Simulation summary

According to rev-vdW-DF2, the reaction Ru(C2H5)Cp(CO)2* → Ru(C2H5)(CO)2* + (Cp)* on Ru(10-15) precovered with 4.1 C2H5 per nm² (surface cell area 1.69 nm²) (remark: this method missed its lab check on clean surfaces' barriers; the barrier may be far too high, as the path may not begin at the reactant's lowest pose; the saddle has no imaginary mode on a rigid slab; DFT didn't follow the whole path; it binds differently on the clean surface; the clean surface's value is doubtful) has an energy of the transition state less that on the clean surface, both relative to the gas of 1.87 eV. According to r2SCAN+rVV10//rev-vdW-DF2, the reaction H2* → 2 H* on Mo(110) precovered with 12.5 NH per nm² (1.12 nm² cell) (remark: the same calculation in rev-vdW-DF2 missed its lab check on clean surfaces' barriers; it binds differently on the clean surface; the top lies below the separated reactants or products) has an energy of the transition state less that on the clean surface, both relative to the gas of 0.28 eV.